DFT results

Compound, Space group, Case, Method, Remark, Result
a shorted capacitor of tetragonal (P4mm) KNbO3 (001) between Co-ended CoAl(001) electrodes, -, "17 cation planes thick, ending in NbO2, CsCl-type CoAl strained to fit the film, abrupt single-domain model, at the interface that the polarization points away from", r2SCAN+rVV10, not checked against measurements, areal density of contacts from the film's O to the electrode's Co 12.7 per nm²; shortest length of contacts from the film's O to the electrode's Co 1.89 Å; mean length of contacts from the film's O to the electrode's Co 1.89 Å; areal density of contacts from the film's Nb to the electrode's Co 25.4 per nm²; shortest length of contacts from the film's Nb to the electrode's Co 2.76 Å; mean length of contacts from the film's Nb to the electrode's Co 2.76 Å
amorphous Si₃N₄ surface with 4.3 NH₂ nm⁻² and 4.3 NH nm⁻², -, "tris(dimethylamino)(methyl)silane adsorbed, 1.16 nm² cell", r2SCAN+rVV10, one patch of a glass that a learned potential made; the slab has a lower form, shortest distance from the molecule's N to the surface's H 2.19 Å; net Bader charge of the adsorbed molecule 0.00 e
N on O's site in amorphous InGaZnO4 of low density (5.24 g/cm³), -, "at an O site originally bonded to Ga at 1.80 Å, Ga at 1.87 Å, Zn at 1.95 Å, Fermi level at the conduction band minimum, against ½N2 and ½O2", HISS, "a learned potential made the glass; not checked against measurements, and a related check on crystals missed; one site in one model", formation energy (charge +1) 6.75 eV; formation energy (charge -1) 3.92 eV
reaction Ti(N(CH3)2)3(NH2)(Cp)* + H* → Ti(N(CH3)2)2(NH2)(Cp)* + HN(CH3)2* on N/Ti-terminated TiN(100), -, -, rev-vdW-DF2, this method puts whole depositions too far uphill, reaction energy (each species adsorbed separately) -1.88 eV
sinoite (disilicon dinitride oxide), -, palladium atom occupying a silicon lattice site, G0W0@r2SCAN + r2SCAN relaxation energies, less sure for a partly filled d or f shell; the host's gap may be too narrow; not converged with the cell's size; not checked against measurements, transition level above valence band (0/-1) 2.38 eV; transition level above valence band (-1/-2) 4.38 eV
adsorbed Al(N(CH₃)₂)2[MeC(NMe)2] on the aluminum/iridium-terminated (110) surface of IrAl, -, "Me-amd: N,N'-dimethylacetamidinate", optB88-vdW//rev-vdW-DF2, the same calculation in rev-vdW-DF2 missed its lab check on binding energies, harmonic free energy of adsorption at 10 Pa (200 °C) -1.06 eV; harmonic free energy of adsorption at 10 Pa (300 °C) -0.66 eV; harmonic free energy of adsorption at 10 Pa (400 °C) -0.27 eV
cyclo[C(CH₂CH₃)(SiH)CHCHCHCH]* ⟶ cyclo[C(CH₂CH₃)(Si)CHCHCHCH]* + H* on CoSi₂(111) with Si termination, -, -, harmonic transition-state theory on RPBE//rev-vdW-DF2, -, "log10 of the forward rate constant in s⁻¹ (200 °C) 4.5; log10 of the forward rate constant in s⁻¹ (300 °C) 6.0; log10 of the forward rate constant in s⁻¹ (400 °C) 7.0; log10 of the backward rate constant in s⁻¹ (300 °C, per site at unit coverages) 1.9"
"tetragonal P42/nmc phase of HfO₂ with Y (12.5% of cation sites) and Si (6.25% of cation sites), charge-balanced by vacancies on 3.12% of the O sublattice", -, "stress-free, one quasi-random Hf26Y4Si2O62 cell", HSE06 on r2SCAN+rVV10 geometries, the same calculation in r2SCAN+rVV10 missed its lab check; the polar phase is strongly distorted, energy relative to the polar Pca21 phase -51.7 meV per formula unit
a-HfO₂ slab with 6.7 surface OH per nm², -, "reaction [C6H13S]* + HfCp(NMe2)3 → NMe2* + [C6H13S]Hf(C5H5)(NMe2)2 (HfCp(NMe2)3 = (cyclopentadienyl)tris(dimethylamido)hafnium) at a full inhibitor layer of hexanethiol (bound by HexSH + OH* → C6H13S* + H2O; 4.2 per nm²), 1.19 nm² cell, gas at 10 Pa", transition-state theory on optB88-vdW//r2SCAN+rVV10, "not checked against measurements; a higher saddle may lie on the way; from a constrained structure, not a true saddle; in the adsorbed product the ligand only bridges to the surface; one patch of a glass that a learned potential made; other bonds change too; with estimated vibrations", log10 of the reverse rate constant in s⁻¹ (250 °C) 11.8
amorphous SiO₂ with an amorphous HfO₂ overlayer, -, O atom (bonded to 3 Hf at 2.00 to 2.65 Å; 3.8 Å from the defect's centre; 4.2 Å into the amorphous HfO2 from the interface) at a regular Hf atom (as a self-trapping site) (charge -2; 2.0 Å into the amorphous HfO2 from the interface) in a stack, HSE06 ΔSCF, atoms' shifts narrowly missed their lab check; one small model of the interface; includes a wider rearrangement of the stack, core-level O 1s binding-energy shift (relative to the mean line inside the amorphous HfO2 without the defect) -1.26 eV
N₂H₄* + Cl* → NH₂NH* + HCl* step on the (111) surface of Ni, -, -, harmonic transition-state theory on RPBE//rev-vdW-DF2, "probably too high; only an estimate, as no saddle converged", "log10 of the forward rate constant in s⁻¹ (200 °C, per site at unit coverages) 1.0; log10 of the forward rate constant in s⁻¹ (300 °C, per site at unit coverages) 3.3; log10 of the forward rate constant in s⁻¹ (400 °C, per site at unit coverages) 5.0; log10 of the backward rate constant in s⁻¹ (300 °C, per site at unit coverages) 9.7"
gaseous W(CF3)F5⁻, -, "doublet, anion of: pentafluoro(trifluoromethyl)tungsten", ωB97X-D3(BJ), -, lowest Hirshfeld spin population on one lone F on the central W 0.00; highest Hirshfeld spin population on one lone F on the central W 0.07
aqueous oxidation of the Si-Si bond of Si(OSiH3)(SiH3)(OH)-SiH3 (a cluster model of silicon with oxygen) by peracetic acid, -, "3 further explicit waters, etchant at 1 mol/L, multistep oxidation", ωB97M-V/SMD//B3LYP-D4, this method missed its lab check; the change with temperature is unreliable, "Gibbs energy barrier at 80 °C (largest rise from the reactants or any minimum reached first) 92.0 kJ/mol; log10 of the Eyring rate per bond in s⁻¹ (80 °C, 1 mol/L of etchant) -0.7"
Mo₂OsB₂, "Pnnm, orthorhombic", "r2SCAN structure, axes c < a < b", LAK, -, "product ρλ of resistivity and mean free path (constant mean free path, along a) 16.7 ×10⁻¹⁶ Ω m²; product ρλ of resistivity and mean free path (constant mean free path, along b) 12.2 ×10⁻¹⁶ Ω m²; product ρλ of resistivity and mean free path (constant mean free path, along c) 9.46 ×10⁻¹⁶ Ω m²; product ρλ of resistivity and mean free path (constant mean free path, from the conductivity's mean over directions) 12.1 ×10⁻¹⁶ Ω m²"
Au, Fm-3m, Zn on Au's site at the intrinsic stacking fault on (111), r2SCAN (VASP), not checked against measurements, "segregation energy (on the site nearest the fault plane, negative if bound) -0.014 eV"
dissociative electron attachment to gas-phase MnI(CO) yielding Mn(CO)⁻ + I, -, -, ωB97M-V//ωB97X-D3(BJ), not checked against measurements; spin-contaminated, thermochemical threshold energy at 0 K 2.45 eV